formula & space group & case & theory & remark & calculated energy gap [eV] \\
\hline
Ag-Au-Bi compound Ag$_2$Au$_3$Bi & R32 & - & LDA & doubtful: it relaxed to a cell whose proportions differ from the given one's by over 8% & 0.00 \\
(100) ordered In$_{0.5}$Ga$_{0.5}$P$_{0.5}$As$_{0.5}$ surface & Pmn2$_1$ & 8.3 Å film & HSE06@PBE & - & 1.82 \\